DFT results

vdW-DF2 gives HCOOH on Mo(110) with one threefold-hollow O per two surface Mo atoms in a (2×1) arrangement (molecular adsorption, coverage 0.89 nm⁻²) (remark: not checked against measurements; at best metastable, as a reacted form is lower in r2SCAN+rVV10) a ΔE_ads (negative means binding) of -0.83 eV.
vdW-DF2 gives COS over Ru(0001) partly covered by a (2×2) O adlayer of one-quarter monolayer in hcp threefold hollows (molecular adsorption, coverage 0.99 nm⁻²) (remark: not checked against measurements; partly dissociated, with a bond stretched by over 18%; at best metastable, as a reacted form is lower in r2SCAN+rVV10) a ΔE_ads (negative means binding) of -0.51 eV.
vdW-DF2 predicts that Hf(OMe)4 adsorbed on TiN(111), with a full layer of O in the places of the next N, and H on one O in three (molecular adsorption, coverage 1.08 nm⁻²) (remark: not checked against measurements; an idealized termination; counts from the monomer, though the vapour can be largely dimers) has a ΔE_ads (negative means binding) of -1.72 eV.
r2SCAN+rVV10 predicts that tBuCOOH adsorbed on α-cristobalite SiO2(101) with 2.4 OSiMe3 and 2.4 OH per nm² (molecular adsorption, coverage 0.61 nm⁻²) (remark: not checked against measurements; one of several forms of this termination; at best metastable, as a reacted form is lower in r2SCAN+rVV10) has a ΔE_ads (negative means binding) of -0.73 eV.
HSE06-D3//r2SCAN+rVV10 gives BCl3 on a Si0.5Ge0.5(100) slab with Si-bound OH and Ge-bound H on each dimer, on alternating sides of the row (molecular adsorption, coverage 0.82 nm⁻²) (remark: not checked against measurements; one random arrangement of the alloy) a ΔE_ads (negative means binding) of -1.01 eV.
vdW-DF2 predicts that MeSO3H adsorbed on bare β-Mo2N(001) (coverage 0.69 per nm², intact) (remark: the same calculation in r2SCAN+rVV10 missed its lab check; the surface is metastable, as it has a lower form; at best metastable, as a reacted form is lower in r2SCAN+rVV10) has a ΔE_ads (negative means binding) of -0.99 eV.
RPA@PBEsol//r2SCAN+rVV10 gives AlMe2Cl adsorbed on Si(111), with one F on each top Si atom (coverage 0.87 per nm², intact) (remark: not checked against measurements; an idealized termination; counts from the monomer, though the vapour can be largely dimers; at best metastable, as a reacted form is lower in r2SCAN+rVV10) a ΔE_ads (negative means binding) of -0.28 eV.
rev-vdW-DF2//r2SCAN+rVV10 gives SiH2(NEt2)2 adsorbed on 4H-SiC(0001), with one OH on each top Si atom (coverage 0.56 per nm², intact) (remark: not checked against measurements; an idealized termination) a ΔE_ads (negative means binding) of -0.55 eV.
CCSD(T)-corrected RPA+rSE//r2SCAN+rVV10 predicts that RuCp2 adsorbed on β-Si3N4(0001) with 6.0 F and 6.0 NH per nm² (molecular adsorption, coverage 0.67 nm⁻²) (remark: not checked against measurements; the cluster correction is less sure than usual) has a ΔE_ads (negative means binding) of -0.43 eV.
r2SCAN+rVV10 predicts that HBr(ads) on surface-fluorinated α-phase Al2O3(0001) with 15.3 bridging F per 100 Å² (molecular adsorption, coverage 0.73 nm⁻²) (remark: not checked against measurements) has a ΔE_ads (negative means binding) of -0.16 eV.
r2SCAN+rVV10 gives CF3COOH on dimer-reconstructed diamond(100) (2×1) with a single H on each dimer atom (molecular adsorption, coverage 0.99 nm⁻²) (remark: not checked against measurements) a ΔE_ads (negative means binding) of -0.36 eV.
RPBE//rev-vdW-DF2 gives PF3 adsorbed on Co/Si-terminated CoSi(100) precovered with 15.4 Si per nm² (1.56 nm² cell) (remark: the same calculation in rev-vdW-DF2 missed its lab check on clean surfaces; the layer is metastable) a binding energy to the surface (negative if bound) of 0.10 eV.